| Crystal | Space group | Theory | Shear elastic modulus [GPa] | Elastic modulus (E) [GPa] | measured |
|---|---|---|---|---|---|
| K$_4$PbGe$_3$ | I-4 | DFT-r2SCAN | 9 | 24 | - |
| Li2LaScMg2Sb4 | P-3m1 | DFT-r2SCAN | 30 | 74 | - |
| VO2(B) | C2/m | DFT-r2SCAN | 65 | 173 | - |
| HfTa$_5$N$_3$ | Cm | DFT-r2SCAN | 147 | 377 | - |
| MgGe | P4/mmm | DFT-r2SCAN | 16 | 45 | - |
| tetragonal lead titanium oxide | P4mm | r2SCAN+U | 43 | 108 | Young's modulus = 81 GPa (298 K) |
| Ta$_6$MnFe$_{17}$Ga$_8$ | I4mm | DFT-r2SCAN | 93 | 233 | - |
| CoGaAs | F-43m | DFT-r2SCAN | 37 | 102 | - |